Simulation summary

Crystal	Symmetry	System	Method	Hole mass (harmonic mean over directions) [m_e]	experiment
zinc-blende ZnS	F$\bar{4}$3m	under 3 GPa	PBEsol	0.356	ZnS (zincblende, F-43m) at ambient pressure: hole mass 0.59 m_e (300 K)
β-SiC	-	-	PBE	0.492	hole mass 0.45 m_e (3C)
zinc-blende BAs	-	-	PBE	0.232	-
CaZn2N2	P-3m1	-	revTPSS	0.236	-